First-principles data

According to transition-state theory on HSE06-D3(BJ)//r²SCAN+rVV10, the etch step (*O)3SiCl + HF(g) → (*O)2SiClF + *OH (HF breaking the Si-O back bond) on amorphous SiO₂ with a surface OH concentration of 4.1 × 10¹⁴ cm⁻² (at the Si that starts bonded to O at 1.61, O at 1.63, O at 1.64 and Cl at 2.01 Å, whose 1.64 Å bond breaks, 1.45 nm² cell) (remark: r2SCAN+rVV10 missed its lab check on barriers; one patch of a glass that a learned potential made; one site of one small amorphous model; the surface is metastable, as it has a lower form) has a log₁₀ of the barrier-crossing rate (s⁻¹ per free site) from the gas phase at 25 °C and 1 Torr of -10.9, a log₁₀ of the barrier-crossing rate (s⁻¹ per free site) from the gas phase at 250 °C and 1 Torr of -5.2, a log₁₀ of the barrier-crossing rate (s⁻¹ per free site) from the gas phase at 600 °C and 1 Torr of -2.1, a log10 of the elementary-step rate constant in s⁻¹ from the adsorbed state at T = 25 °C of -10.8, a log10 of the elementary-step rate constant in s⁻¹ from the adsorbed state at T = 250 °C of -1.0 and a log10 of the elementary-step rate constant in s⁻¹ from the adsorbed state at T = 600 °C of 4.3. At the transition-state theory on r²SCAN+rVV10 level, the etch step (*Si)3Si(NH2) + H2O(g) → (*Si)2Si(NH2)(OH) + *SiH (H2O breaking the Si-Si back bond) on slab of Si(111) whose top-layer atoms are each capped with one H (1.15 nm² cell) (remark: this method missed its lab check on barriers) shows a log₁₀ of the barrier-crossing rate (s⁻¹ per free site) from the gas phase at 25 °C and 1 Torr of -25.4, a log₁₀ of the barrier-crossing rate (s⁻¹ per free site) from the gas phase at 250 °C and 1 Torr of -13.8, a log₁₀ of the barrier-crossing rate (s⁻¹ per free site) from the gas phase at 600 °C and 1 Torr of -7.5, a log10 of the elementary-step rate constant in s⁻¹ from the adsorbed state at T = 25 °C of -20.0 and a log10 of the elementary-step rate constant in s⁻¹ from the adsorbed state at T = 250 °C of -6.9.